formula  system  method  remark  result
La- and Mo-codoped o-Hf0.5Zr0.5O2 (Pca2₁), La at 12.5% and Mo at 6.25% of the cation sublattice  zero stress, one Hf13Zr13La4Mo2O64 special quasirandom structure (SQS)  HSE06  the polar phase is strongly distorted  average clamped static dielectric constant 30.5; static relative permittivity ε_r along the long axis a at constant strain 21.6; clamped static relative permittivity along b 34.3; polar-axis (c) static dielectric constant, strain-clamped 35.5
La-substituted m-phase HfO2 (P21/c) with a La cation fraction of 12.5% and a compensating O-vacancy fraction of 3.12%  +2% biaxial strain relative to the polar phase's (001) plane, lowest-energy orientation for this phase, one Hf28La4O62 SQS cell  PBEsol  not checked against measurements  average clamped static dielectric constant 19.5; clamped out-of-plane static permittivity, with the long and twofold axes both in the film plane 21.7; average high-frequency dielectric constant ε_∞ 4.88; lowest eigenvalue of the clamped static dielectric tensor 17.0; intermediate principal static dielectric constant at constant strain 19.7; ε_max^S (static, largest principal value) 21.7
anatase TiO2 supercell of 16 formula units with 1 Al and 1 V substituting for Ti  lowest-energy arrangement found, σ = 0, space group Pm, anatase reference axes with a ≤ b, monodomain at 0 K, constant strain  LDA  the same calculation in r2SCAN+rVV10 missed its lab check; the cell is polar, so this may be a frozen ferroelectric's response  average total (electronic + ionic) dielectric constant 43.1; static dielectric constant along a 52.6; zero-frequency dielectric constant for E ∥ b 46.6; zero-frequency relative permittivity for E ∥ c 30.1
t-phase HfO2 (space group P42/nmc) with 9.38 cation% Y and 9.38 cation% V  zero stress, one Hf26Y3V3O64 special quasirandom structure (SQS)  HSE06  the same calculation in r2SCAN+rVV10 missed its lab check; the tetragonal cell is distorted, and is tetragonal only on average; the cell is held, and may deform if free  average clamped static dielectric constant 34.3; lowest eigenvalue of the clamped static dielectric tensor 23.1; intermediate principal static dielectric constant at constant strain 38.0; ε_max^S (static, largest principal value) 42.0
a (001) superlattice of perovskite SrTiO3 and LaScO3  1 and 1 cation planes in turn, stress-free, space group Pc, pseudocubic axes a ≤ b, single domain at 0 K and fixed strain  LDA  the same calculation in r2SCAN+rVV10 missed its lab check; the cell is polar, so this may be a frozen ferroelectric's response; omits the quantum motion that keeps real SrTiO3 non-polar  average total (electronic + ionic) dielectric constant 51.9; out-of-plane ε_s 37.5; static dielectric constant along a 59.2; zero-frequency dielectric constant for E ∥ b 59.2; zero-frequency relative permittivity for E ∥ c 37.5
Ruddlesden-Popper-type Sr4Zr3O10  single-domain P21/c phase at 0 K, (001) thin film with +2% in-plane biaxial strain, axes as in the undistorted RP cell, a ≤ b, strain held fixed  PBEsol  not checked against measurements; the Ruddlesden-Popper cell can't hold tilts that may lower it  average total (electronic + ionic) dielectric constant 41.3; through-thickness static relative permittivity 20.5; static dielectric constant along a 51.7; zero-frequency dielectric constant for E ∥ b 51.7; zero-frequency relative permittivity for E ∥ c 20.5
Ruddlesden-Popper-type Ca4Zr3O10  (001) film at +2% biaxial strain, space group Pc, the ideal Ruddlesden-Popper cell's axes a ≤ b, single domain at 0 K and fixed strain  LDA  not checked against measurements; the Ruddlesden-Popper cell can't hold tilts that may lower it  average total (electronic + ionic) dielectric constant 27.9; through-thickness static relative permittivity 22.6; static dielectric constant along a 30.5; zero-frequency dielectric constant for E ∥ b 30.5; zero-frequency relative permittivity for E ∥ c 22.6
Pca2₁ Hf0.25Zr0.75O2 with 3.12% Ti on the cation sites  zero stress, one Zr24Hf7TiO64 special quasirandom structure (SQS)  PBEsol  -  average clamped static dielectric constant 26.6; static relative permittivity ε_r along the long axis a at constant strain 23.0; clamped static relative permittivity along b 29.4; polar-axis (c) static dielectric constant, strain-clamped 27.5